Q: What does PBE give for a tin dopant on a thallium site (SnTl) (next to 1 As and 3 P) in AlTlPAs in R3m, no. 160 (1 out of 8)?
A: The cell length a is 4.179 Å, the c lattice constant is 41.30 Å, the average of the 4 shortest interatomic distances from the doping site is 2.602 Å and the volumetric strain based on volume per atom is 0.511 %.

Task: estimate the PBEsol result for AlGaPSb(11-20) surface in R3m, no. 160 (8.2 Å thin film).
Answer: E_vac − E_CBM 4.2 eV

Task: estimate the PBE result for a film with its surfaces parallel to the (110) planes of CoHfSi (thickness: approx. 8 Å, indexing: ordered cell).
Answer: electronic DOS in a window of about ±0.2 eV centered on the Fermi energy 0.766 states/eV per atom and largest local spin magnetic moment μ_spin 0.000 μB

Task: estimate the PBE result for a two-dimensional crystal of ordered Sn0.5Ge0.5Te (remark: doubtful).
Answer: IP 4.4 eV

Task: estimate the PBEsol result for TaSiC2(10-10) surface in P6_3mc, no. 186 (11.1 Å thin film) (remark: doubtful: it includes the strain energy of another functional's geometry).
Answer: surface energy σ 1.9 J/m²

Q: What does GLLB-SC give for HgCd3Cl5Br3 in Cm, no. 8 (remark: doubtful)?
A: The harmonic mean of the directional hole effective masses is 1.496 m_0.

Q: What does PBE give for Ti2N2O(010) surface in Cmc2_1, no. 36 (6.1 Å thin film)?
A: The calculated E_g (direct) is 2.091 eV.

Q: What does SCAN give for the (100) surface of C54 TiSi2 in Fddd (6.0 Å film)?
A: The electronic DOS in a window of about ±0.2 eV centered on the Fermi energy is 0.617 states/eV per atom.

Q: What does PET-OMat-S (machine-learned potential) give for Ni2Fe3Mn in P4/mmm, no. 123?
A: The bulk elastic modulus is 142 GPa.

Task: estimate the LDA result for an antimony dopant on a magnesium site (SbMg) (site 3 of 3) in Mg5CdTe6 in C2, no. 5 (1 out of 15).
Answer: cell length a 7.237 Å, b lattice parameter 4.227 Å, c lattice constant 20.55 Å, average of the 6 shortest interatomic distances from the doping site 3.021 Å and volumetric strain based on volume per atom 1.265 %

Q: What does PBEsol give for the (001) surface of PdAu in P2/m (11.5 Å film)?
A: The surface energy σ is 1.4 J/m².

Q: What does SCAN give for Bi2O2S(100) surface in I4/mmm, no. 139 (3.8 Å thin film)?
A: The IP is 5.2 eV.

Task: estimate the r2SCAN result for the neutral hafnium vacancy (VHf) (next to 1 S, 3 Se and 2 Te) in a sheet of Hf3S2Se2Te2 (27-site supercell).
Answer: electron work function 5.8 eV

Task: estimate the r2SCAN result for an arsenic dopant on a silicon site (AsSi) (next to 4 Ni and 5 Pd) in NiPdSi in Cm, no. 8 (1 out of 9).
Answer: electronic DOS in a window of about ±0.4 eV centered on the Fermi energy 0.212 states/eV per atom

Q: What does PBEsol give for Ta substituting for Nb (site 5 of 5) in TiNb7N8 in Pmm2 (14.3% Ta)?
A: The electronic DOS in a window of about ±0.4 eV centered on the Fermi energy is 0.272 states/eV per atom.

Q: What does PET-MAD-S 1.6 (machine-learned potential) give for LuKF4 in R-3m, no. 166?
A: The formation energy is -4.0 eV per atom.